Calculated properties

amorphous HfO2 with 6.7 F per nm², reaction Hf(NMe2)3* + F* + Ga(NMe2)3(g) → Hf(NMe2)4* + GaF(NMe2)2(g) at a top Hf atom (originally bonded to 5 F and 1 O), 1.19 nm² cell by HSE06-D3(BJ)//r²SCAN+rVV10 (remark: not checked against measurements; a state may be metastable; one patch of a glass that a learned potential made; the surface is metastable, as it has a lower form) → reaction energy of the ligand's uptake 1.56 eV
the reaction cyclo[CH2CHCHCHCHCH]* → C6H6* + H* on Mo(110) by rev-vdW-DF2 (remark: not checked against measurements) → reaction energy (each species adsorbed separately) -0.84 eV
gaseous TiCl2(NH3), name: amminedichlorotitanium by ωB97M-V without VV10//ωB97X-D3(BJ) → dipole moment 5.64 D
the reaction H2O* + Cl* → HCl* + OH* on Ru/Si-terminated CsCl-type RuSi(110) by RPBE//rev-vdW-DF2 (remark: the top lies below the separated reactants or products) → activation barrier from the separately adsorbed reactants 0.30 eV
H–N bond cleavage in adsorbed NH, leaving H* and N*, on CoSi2(110) with mixed Co/Si termination by harmonic transition-state theory on r²SCAN+rVV10//rev-vdW-DF2 (remark: the same calculation in rev-vdW-DF2 missed its lab check on barriers) → log10 of the forward rate constant in s⁻¹ (200 °C) -4.0, log10 of the forward rate constant in s⁻¹ (300 °C) -1.0, log10 of the forward rate constant in s⁻¹ (400 °C) 1.1, log10 of the backward rate constant in s⁻¹ (300 °C, per site at unit coverages) 5.1
amorphous Si3N4 surface with 4.3 NH2 and 4.3 NH groups per nm², surface Si atom (bonded to 3 N, and to N of the adsorbate; 1.4 Å below the adsorbate-free surface's top heavy atom) beside intact adsorbed Sn(NMe2)4, surface coverage 0.86 nm⁻² by HSE06 ΔSCF on r²SCAN+rVV10 geometries (remark: its lab check passed, but had no case like this; one small patch, and a learned potential made the glass; the surface is metastable, as it has a lower form; partly dissociated, with a bond stretched by over 18%; a bond of the surface opens) → core-level Si 2p3/2 binding energy (from the vacuum level of the adsorbate-free surface, calibrated to one measured line) 106.20 eV, core-level Si 2p3/2 binding-energy shift (relative to the substrate's own line) 0.93 eV
short-circuited TiB2(0001)/Al0.67Sc0.33N(0001)/TiB2(0001) capacitor with a wurtzite film and Ti-terminated electrodes, 8 cation planes thick, ordered alloy with zigzag chains of the rarer cation, AlB2-type TiB2 strained to fit the film, abrupt single-domain model, planes counted from the interface that the polarization points away from by r²SCAN+rVV10 (remark: not checked against measurements; the electrode is strained by up to 6.8%) → out-of-plane polar cation-anion offset in cation plane 1 0.65 Å, out-of-plane polar cation-anion offset in cation plane 2 0.53 Å, out-of-plane polar cation-anion offset in cation plane 3 0.54 Å, out-of-plane polar cation-anion offset in cation plane 4 0.54 Å, out-of-plane polar cation-anion offset in cation plane 5 0.55 Å, out-of-plane polar cation-anion offset in cation plane 6 0.54 Å
clean Si(001)-2×1, band of the twist of SiH2 bonded to two Ge (one mode per cell) at the reacting site after the step SiH2(g) → SiH2* (at neighbouring atoms of two dimers in one row (bare Ge and bare Ge)), 2.4 nm² cell by PBEsol (remark: not checked against measurements; the product may have lower forms) → infrared intensity (per cell, field normal to the surface) 0.0 km/mol
glassy InGaZnO4, O atom (bonded to 1 In and 2 Ga; 2.93 Å from the defect) at interstitial H (charge +1; as a hydroxyl; nearest metals In at 2.3 Å, Ga at 2.4 Å, In at 2.5 Å, Ga at 2.6 Å and Ga at 2.9 Å) by HSE06 on r²SCAN geometries (remark: such values missed their lab check; a learned potential made the glass) → quadrupole coupling C_Q of ¹⁷O 3.58 MHz
reaction Ru(acac)2(CO)2* → Ru(CH3C(O)CHC(CH2)O)(acac)(CO)2* + H* on Ru(0001) precovered with 7.5 H per nm², 1.59 nm² cell, acac: acetylacetonate by r²SCAN+rVV10//rev-vdW-DF2 (remark: the same calculation in rev-vdW-DF2 missed its lab check on clean surfaces' barriers) → activation barrier from the adsorbed reactant 0.05 eV, energy of the transition state less that on the clean surface, both relative to the gas 0.46 eV
the gas-phase reaction WCl3 → WCl2 + Cl by PBE0-D3(BJ) (remark: a ground state's spin is unsure) → reaction enthalpy at 298 K 428.2 kJ/mol, reaction entropy at 298 K and 1 bar 135 J/(mol K)
gas-phase dissociative ionization e⁻ + MoO2Cl(OiPr) → MoOCl(OiPr)⁺ + O + 2 e⁻ by ωB97M-V//ωB97X-D3(BJ) (remark: not checked against measurements) → thermochemical threshold energy at 0 K 14.14 eV
zinc-blende SiGe, zinc interstitial (Zn(i)), ordered compound, not a random alloy, M_tot(q = +2) = 0 μB, M_tot(q = +1) = 1 μB by DD-r²SCAN → transition level above valence band (+2/+1) 0.08 eV, transition level below conduction band (+2/+1) 1.01 eV
reaction RhF(NH2)(g) + e⁻ → Rh(NH2)⁺(g) + F(g) + 2e⁻ by B2GP-PLYP-D3(BJ)//ωB97X-D3(BJ) (remark: not checked against measurements; a ground state's spin is unsure) → thermochemical threshold energy at 0 K 11.68 eV
Gd-doped tetragonal (P42/nmc) HfO2 with Gd on 6.25% of cation sites and compensating vacancies on 1.56% of O sites, epitaxially strained to the (111) plane of the polar phase at -3% biaxial strain, in its own lowest-energy orientation, single Hf30Gd2O63 SQS by r²SCAN+rVV10 (remark: the tetragonal cell is distorted, and is tetragonal only on average) → mean Bader charge of Gd 2.22 e, mean Bader charge of Hf 2.72 e, mean Bader charge of O -1.36 e
aqueous [Sn(C2H3O2)(H2O)3]⁺ ion, seesaw, singlet, ligand bound by 1 carboxyl O; ligand, in any protonation state: acetate by ωB97M-V/SMD//B3LYP-D4 with 12 explicit outer waters → total intrinsic atomic orbital charge on the outer waters 0.18 e